When LiAg2Si (Fm-3m) is calculated with rev-vdW-DF2, the lowest optical phonon frequency at Γ (imaginary shown as negative) is 96.02 cm⁻¹.

We ran MACE-MPA-0 (machine-learned potential) on Co5Al4Sn (P4/mmm) and found that its lowest optical phonon frequency at Γ (imaginary shown as negative) is 81.89 cm⁻¹.

We ran PET-MAD-S 1.6 (machine-learned potential) on NbW3Mo2C3 (P3m1) and found that its lowest optical phonon frequency at Γ (imaginary shown as negative) is 51.09 cm⁻¹.

We ran HSE06 on Ba2Sr2P2O (I4/mmm) (+1% (001) biaxial strain) and found that its lowest optical phonon frequency at Γ (imaginary shown as negative) is 50.31 cm⁻¹.

When ZrS (zirconium monosulfide) (P-62m) is calculated with PBEsol, the lowest optical phonon frequency at Γ (imaginary shown as negative) is 95.26 cm⁻¹.

We ran PET-MAD-S 1.6 (machine-learned potential) on IrB2 (iridium diboride) (Pmmn) and found that its lowest optical phonon frequency at Γ (imaginary shown as negative) is 98.07 cm⁻¹.

We ran PET-OMat-S (machine-learned potential) on Cd2HgS2Te (Imm2) (-1.5% (010) biaxial strain) and found that its lowest optical phonon frequency at Γ (imaginary shown as negative) is 25.86 cm⁻¹.

When MgScNO (Pmma) is calculated with SevenNet-0 (machine-learned potential), the lowest optical phonon frequency at Γ (imaginary shown as negative) is 113.9 cm⁻¹.